First-principles data

cubic ordered ZnSe<sub>0.25</sub>S<sub>0.75</sub> in P-43m, No. 215, Ce dopant on a Zn site, ordered alloy; DFT-HSE06 (remark: a further charge may be stable; not checked against measurements); most positive stable charge state: 1 e; lowest charge state that is stable: 0.00 e
reaction HCOOH* → HCO* + OH* on Mo(321) precovered with 2.4 (Cp) per nm², in-plane cell area 1.67 nm²; rev-vdW-DF2 (remark: this method missed its lab check on clean surfaces' barriers; the layer has a lower arrangement that the search missed); transition-state energy relative to the adsorbed reactant: 0.14 eV
Ta(110) with 3.3 F per nm² on its terrace, etch step *TaOF + *F → TaOF2(g) (the Ta is an adatom, and takes F from the terrace), 1.23 nm² cell; rev-vdW-DF2//r²SCAN+rVV10 (remark: not checked against measurements; its electronic state is in doubt; the open-shell product is less sure); E<sub>a</sub>,overall (largest rise from any state to a later one, incl. desorption): 4.61 eV
YCl<sub>3</sub> + SiH<sub>2</sub>Cl<sub>2</sub> → Y(SiHCl<sub>2</sub>)Cl<sub>2</sub> + HCl (silylation, gas phase); ωB97X-D3(BJ); Y–Cl interatomic distance for the bond that reacts in the first reactant: 2.43 Å; Mayer's bond order for the reacting yttrium-chlorine bond in the first-listed reactant: 1.02; q<sub>Hirshfeld</sub>(Y) in the first reactant: 0.87 e; reacting H-Si bond distance in reactant 2: 1.47 Å; H-Si Mayer BO (reacting bond, reactant 2): 0.94
alpha-quartz SiO<sub>2</sub> in P3<sub>2</sub>21, No. 154, H interstitial adjacent to a N dopant on an O site, M<sub>tot</sub> = 1 μ_B at q = -1, M<sub>tot</sub> = 0 μ_B at q = -2, metastable state at q = -2; HISS (remark: one charge is never the lowest (negative U); the pair isn't bound at some charges; one vibration describes it poorly; from an extrapolated curve; such values missed their lab check); Huang–Rhys factor in charge state -2, starting from the geometry of charge state -1: 80
TaI<sub>5</sub>* → TaI<sub>4</sub>* + I* on Cl-precovered, Si-terminated TaSi<sub>2</sub>(10-12) (7.9 Cl/nm²), in-plane cell area 1.53 nm²; harmonic transition-state theory on optB88-vdW//rev-vdW-DF2 (remark: the same calculation in rev-vdW-DF2 missed its lab check on clean surfaces' barriers; the surface itself rearranges; the layer rearranges into a lower form than its reference; an adsorbed state may be short-lived; counts from the reactant's rearranged layer; the top may be too high, as its layer is in a higher form than the reactant's; may include a further rebuilding of the surface; only an estimate, as no saddle converged; may be too fast, as any rise to the separated fragments isn't counted); log10 of the rate constant of the forward reaction in s⁻¹ at 200 °C: 3.7; log10 of the rate constant of the forward reaction in s⁻¹ at 300 °C: 5.2; log10 of the rate constant of the forward reaction in s⁻¹ at 400 °C: 6.3
amorphous AlOF, ligand transfer F* + NbCl5 → Cl* + NbFCl4, which hands Cl to a top Al atom (originally bonded to 4 F and 2 O), 1.39 nm² cell; r²SCAN+rVV10 (remark: one site of one small amorphous model; the starting site has a lower form); ΔZPE of activation from the adsorbed state: -0.02 eV; change in zero-point energy from the separated reactants to the transition state: 0.02 eV; zero-point energy contribution to the adsorption energy prior to reaction: 0.03 eV; ZPE correction to the reaction energy (separated reactants → separated products): -0.01 eV
monoclinic HfO<sub>2</sub> in P2<sub>1</sub>/c, No. 14, Cu interstitial adjacent to a Sc dopant on a Hf site, total magnetic moment 1 μB for q = -1 and 0 μB for q = -2; DFT-r2SCAN (remark: one charge is never the lowest (negative U); the host also self-traps holes; such values missed their lab check); emission linewidth at 0 K for hole capture by the -2 charge state: 0.49 eV
H<sub>2</sub>O* → OH* + H* on Ru(10-15) with 1.2 2,4-dimethylpentadienyl ligands per nm² preadsorbed, 1.69 nm² cell, dmpd: 2,4-dimethylpentadienyl; harmonic transition-state theory on rev-vdW-DF2 (remark: this method missed its lab check on clean surfaces' barriers; any barrier to entering the layer is left out); log10 γ (reaction probability per gas-phase collision with the surface, no blocking by the layer, 300 °C): -0.1
amorphous ternary oxide containing gallium and zinc in a mole ratio of 5 to 1, O atom (bonded to 3 Ga; 3.02 Å from the defect) at an O vacancy (charge +2; the missing O was bonded to 3 Ga; nearest metals Ga at 1.8 Å, Ga at 2.0 Å, Ga at 2.4 Å, Ga at 3.2 Å and Ga at 3.2 Å); HSE06 on r²SCAN geometries (remark: such values missed their lab check; a learned potential made the glass; the sign means little, as η is near 1); ¹⁷O QCC (C_Q): 4.87 MHz
amorphous ternary oxide containing indium and zinc in a mole ratio of 5 to 1, O atom (bonded to 2 In and 2 Zn; 2.73 Å from the defect) at an O vacancy (charge +2; the missing O was bonded to 4 In; nearest metals In at 2.3 Å, In at 2.7 Å, In at 2.7 Å, In at 2.9 Å and In at 3.5 Å); HSE06 on r²SCAN geometries (remark: such values missed their lab check; a learned potential made the glass; includes a lasting rearrangement of the glass); ¹⁷O QCC (C_Q): -1.24 MHz
OH⁻ attack on a SiF<sub>3</sub>-OSi(OH)<sub>3</sub> cluster representing SiO<sub>2</sub> with Si–O bond rupture in aqueous medium, associative attack at 1 molar etchant, with 2 more water molecules included explicitly; B3LYP-D4/C-PCM (remark: this method missed its lab check); Gibbs free energy rise ΔG (25 °C, between the two barrier-defining points of ωB97M-V): 79.2 kJ mol⁻¹
β-phase Si<sub>3</sub>N<sub>4</sub> (0001) surface functionalized with OH at 6.0 groups/nm² and NH at 6.0 groups/nm², etch step (*N)SiF3 + HCl(g) → *NH + SiClF3(g) (HCl breaking the last Si-N back bond; once the site has reacted with 2 HF), simulation cell of 1.50 nm²; HSE06-D3(BJ)//r²SCAN+rVV10 with a ωB97M-V cluster correction (remark: not checked against measurements; the reference surface relaxed to a lower form; the surface is metastable, as it has a lower form); energy of the separated products relative to the separated reactants: -0.14 eV
ordered Hf<sub>0.5</sub>Zr<sub>0.5</sub>O<sub>2</sub> in Pc, No. 7, W dopant on a Hf site adjacent to an Al dopant on a Hf site, chemically ordered alloy, most stable configuration at every charge state; DFT-HSE06 (remark: the supercell may bias an open shell's anisotropy; it may have changed its form; not checked against measurements); E<sub>form</sub>(ε<sub>biax</sub> = +2%) − E<sub>form</sub>(ε<sub>biax</sub> = 0), (001) plane, q = 0: -31 meV
interstitial H in amorphous In-Si-O with an In/Si atomic ratio of 5/1, averaged across samples; DD-PBE0 (remark: a learned potential made the glass; the activation energy is too high, to judge by measurements on In-Ga-Zn oxides); long-range diffusion barrier relative to the most stable site, q = +1: 1.40 eV
the aqueous cleavage of the Si-N bond of SiF3-N(SiH3)2 (a cluster model of silicon nitride) by acetic acid, 3 further explicit waters, etchant at 1 mol/L, an alternative to the lowest path found, associative path; r²SCAN-D4/SMD//B3LYP-D4 (remark: this method missed its lab check; rough, as a constrained structure stands in for a saddle; ωB97M-V's Si-N barriers are far below those from measured etch rates); Gibbs energy of activation at 25 °C taken as the largest increase from the reactants or any preceding minimum: 35.5 kJ mol⁻¹
amorphous Al<sub>2</sub>O<sub>3</sub> bearing 7.2 fluorine atoms per square nanometer, Ga atom (bonded to 3 C, and to O of the surface) of intact adsorbed GaEt3, adsorption density 0.90 nm⁻²; HSE06 ΔSCF on r²SCAN+rVV10 geometries (remark: not checked against measurements; one small patch, and a learned potential made the glass; the surface is metastable, as it has a lower form; a bond of the surface opens); Ga 2p3/2 CLS relative to gas-phase GaEt3 reference (Ga bonded to 3 C): 1.18 eV
bare (101) surface of anatase TiO<sub>2</sub>, C atom (bonded to H, N and 2 C; one of 2 alike) of intact adsorbed SiH3(NiPr2), adsorption density 0.86 nm⁻²; PBEsol ΔSCF on r²SCAN+rVV10 geometries (remark: not checked against measurements); core-level C 1s binding-energy shift (relative to C bonded to H, N and 2 C in gaseous SiH3(NiPr2)): -0.32 eV
SiO<sub>2</sub>/4H-SiC stack with (0001) and (000-1) interfaces, Si atom (bonded to 3 O at 1.61 to 1.65 Å and 1 Si at 2.41 Å; 1.3 Å from the defect's centre; 3.6 Å into the amorphous SiO2 from the interface at the Si face (0001) of 4H-SiC) at an O vacancy (charge 0; 2.7 Å into the amorphous SiO2 from the interface at the Si face (0001) of 4H-SiC) in a stack; HSE06 ΔSCF (remark: atoms' shifts narrowly missed their lab check; one small model of the interface; the frozen core made Si's shifts 12% too large in test molecules; includes this model's interface dipole); Si 2p binding energy shift with respect to the average in the interior of defect-free 4H-SiC: 1.47 eV
As vacancy with added H near the interface of Al<sub>2</sub>O<sub>3</sub> on cation-terminated In<sub>0.5</sub>Ga<sub>0.5</sub>As(001), distance into In<sub>0.5</sub>Ga<sub>0.5</sub>As from interface 1: 2.0 Å (upper cation-terminated (001) face of In<sub>0.5</sub>Ga<sub>0.5</sub>As, Al<sub>2</sub>O<sub>3</sub> overlayer); HISS (remark: one site in one model; shallow levels aren't counted; the passivant doesn't stay bonded at the defect; includes a wider rearrangement of the stack; its depth differs with its charge); equilibrium trap charge state with the Fermi level at E<sub>v</sub> of In<sub>0.5</sub>Ga<sub>0.5</sub>As: 4 e; stable charge state at the CBM of In<sub>0.5</sub>Ga<sub>0.5</sub>As: 0.00 e
Rh(211) surface reaction Rh(cyclo[CCH<sub>2</sub>CH<sub>2</sub>CHCHCH<sub>2</sub>CH<sub>2</sub>CH])* → Rh* + cyclo[CCH<sub>2</sub>CH<sub>2</sub>CHCHCH<sub>2</sub>CH<sub>2</sub>CH]* in the presence of 15.0 O per nm², in-plane cell area 1.07 nm²; r²SCAN+rVV10//rev-vdW-DF2 (remark: the same calculation in rev-vdW-DF2 missed its lab check on clean surfaces' barriers; the surface itself rearranges; the layer rearranges into a higher form than its reference, and a lower one may exist; the search may have missed a lower arrangement of the layer; a lower path may have been missed; only an estimate, as no saddle converged; the slab's lower magnetic state isn't used); activation energy of the reverse reaction from the separately adsorbed products: 1.07 eV
amorphous ternary oxide containing indium and zinc in a mole ratio of 2 to 1, In atom (with a share of the trapped electrons; neighbours O at 2.12, 2.15, 2.28 and 2.56 Å; nearest metal In at 2.97 Å; 4.5 Å from the defect) at interstitial H (charge -1; as a hydroxyl; nearest metals Zn at 2.5 Å, Zn at 2.6 Å, In at 2.7 Å, In at 2.8 Å and In at 2.9 Å); DFT-r2SCAN (remark: a learned potential made the glass; metals trap two of the electrons, and in HSE06 such forms are almost never as stable as charge +1; includes a lasting rearrangement of the glass); Δn<sub>s</sub> in the atomic sphere relative to the same atom without the defect: 0.08
Hf(HF)N* formation from Hf(NH)F* on Hf/N-terminated HfN(100); harmonic transition-state theory on optB88-vdW//rev-vdW-DF2 (remark: the same calculation in rev-vdW-DF2 missed its lab check on barriers; probably too high; no saddle, and the path may rise further; a reactant or product has no intact minimum); log10 of the rate constant of the forward reaction in s⁻¹ at 200 °C: -18.5; log10 of the rate constant of the forward reaction in s⁻¹ at 300 °C: -12.8; log10 of the rate constant of the forward reaction in s⁻¹ at 400 °C: -8.7
adsorbate-free Cu(111), Zr atom (bonded to 4 N, and to Cu of the surface) of intact adsorbed Zr(NEtMe)4, adsorption density 0.67 nm⁻²; r²SCAN+rVV10; shortest Zr-N bond distance: 2.06 Å; d<sub>max</sub>(Zr–N): 2.18 Å; length of the Zr-Cu bond to the substrate: 3.08 Å; vertical distance above the highest heavy atom of the adsorbate-free surface: 2.9 Å